compound, symmetry, theory, result
SrCaFeGeO6, F-43m, BEEF-vdW, power reflection coefficient at 589 nm 41.92 %; refractive index n (λ = 589 nm) 1.393; optical constant k at λ = 589 nm 1.966; refractive index n (λ = 193 nm) 1.911; optical constant k at λ = 193 nm 0.572
YGa, Cmcm, optB88-vdW, average DOS within approximately ±0.2 eV of the Fermi level 0.855 states/eV per atom; mean Fermi velocity ⟨vF⟩ 2.963 10⁵ m/s
PbNi2Br6, P-31m, optB88-vdW+U, volume per atom 28.3 Å³/atom
Ga5InP4Sb2, P3m1, r²SCAN0, calculated E_gap 1.08 eV